First-principles data

Crystal; Space group; System; Method; Result
MnLaSbO6; P312; -; DFT (r2SCAN); total magnetic moment per atom 0.33 μB per atom
Mg2HgZn2Se5; I-4m2; (100) surface, 6.2 Å film; hybrid DFT (HSE06); IP 5.92 eV